Calculations on an O atom (bonded to 2 In and 2 Zn; 3.16 Å from the defect) at interstitial H (charge -1; as a hydroxyl; nearest metals In at 2.5 Å, Zn at 2.6 Å, In at 2.8 Å, Zn at 2.8 Å and Zn at 2.8 Å) in low-density amorphous InGaZnO4 (4.75 g/cm³) with DFT (r2SCAN) (remark: such values missed their lab check; a learned potential made the glass; metals trap two of the electrons, and in HSE06 such forms are almost never as stable as charge +1; includes a lasting rearrangement of the glass; the sign means little, as η is near 1) yield a ¹⁷O QCC (C_Q) of -1.72 MHz and an asymmetry parameter η of the electric field gradient tensor of 0.92.